Computed values

LAK run on B2NP (I-42d), at 1.5 GPa finished: volume = 8.7 Å³ per atom
PBEsol+SOC run on MgZrAuAg (F-43m, no. 216) finished: volume = 18.3 Å³ per atom
PET-OMAD-S (machine-learned potential) run on Nb4N3 (Cmmm) finished: volume = 11.6 Å³ per atom
TPSS run on Ge3C (P-3m1) finished: volume = 18.2 Å³ per atom